DFT results

LAK on r²SCAN geometries gives a Ga atom (bonded to 5 O at 1.82 to 2.25 Å) in amorphous oxide of In and Ga in the atomic ratio 1:5 (defect-free, melt-quenched sample 6) (remark: such values missed their lab check; a learned potential made the glass) a C_Q(⁷¹Ga) of 27.2 MHz.
r²SCAN with semicore states gives a Ga atom (bonded to 5 O at 1.88 to 2.25 Å) in a-Ga$_{2}$O$_{3}$ (defect-free, melt-quenched sample 8) (remark: such values missed their lab check; a learned potential made the glass) a C_Q(⁷¹Ga) of 24.2 MHz.